{"compound": "clean W(110) vs. amorphous SiO2 with 4.1 OH/nm²", "system": "initial uptake of HfI4 after the inhibitor butanal (100 Pa; a full layer wherever it stays), precursor partial pressure 10 Pa", "method": "transition-state theory on r2SCAN+rVV10 (no better than guessing on published processes)", "remark": "this method missed its lab check on sticking probabilities; first steps on ideal surfaces, not a film's selectivity; one patch of a glass that a learned potential made; the limits are for a further step that takes 1 s or no time; the reference surface relaxed to a lower form; the slab has a lower form; this approach missed its lab check on selectivity; uptake on W(110) is rough", "lower limit of log10 of the uptake rate on W(110) over that on SiO2 (150 °C)": -21.4, "lower limit of log10 of the uptake rate on W(110) over that on SiO2 (250 °C)": -19.5, "lower limit of log10 of the uptake rate on W(110) over that on SiO2 (350 °C)": -19.2, "upper limit of log10 of the uptake rate on W(110) over that on SiO2 (150 °C)": -6.1, "upper limit of log10 of the uptake rate on W(110) over that on SiO2 (250 °C)": -6.1, "upper limit of log10 of the uptake rate on W(110) over that on SiO2 (350 °C)": -6.0}